Simulation summary

When amorphous Ti60W40 oxide is calculated with r2SCAN (remark: a learned potential made the glass), the ε(0) is 19.4.

When amorphous Fe56Hf18Ta10Si16 is calculated with r2SCAN (remark: a learned potential made the glass), the ρ is 10.08 g/cc, the average coordination number is 12.4, the average nearest-neighbor bond length is 2.718 Å and the energy of formation from the elements is -0.104 eV/atom.

When amorphous 60.6HfO2·14.3Al2O3·25.1ZrO2 is calculated with r2SCAN (remark: a learned potential made the glass), the ε(0) is 17.7.

When amorphous Hf67Ga27Zr6 oxide is calculated with r2SCAN (remark: a learned potential made the glass), the ε(0) is 17.0.

We ran r2SCAN on amorphous In32Zn31Sn24Zr13 oxide (remark: a learned potential made the glass) and found that its ε(0) is 17.5.

We ran r²SCAN with HSE06's shift on amorphous 60.1ZnO·14.7In2O3·17.2SnO2·8Ga2O3 (remark: a learned potential made the glass) and found that its refractive index at 633 nm is 2.065.

We ran r2SCAN on amorphous 40SnO2·40ZnO·20GeO2 (remark: a learned potential made the glass) and found that its ε(0) is 12.6.

When amorphous Zn52Ga32Sn16 oxide is calculated with r2SCAN (remark: a learned potential made the glass), the ε(0) is 13.3.